* YAl2InN4 (space group Pmmm): PET-OMAD-S (machine-learned potential) (remark: doubtful: the cell and its end members may not have kept one structure) ΔH_mix relative to Y3InN4 (Pmmm) and Al3InN4 (Pmmm) 240.9 meV atom⁻¹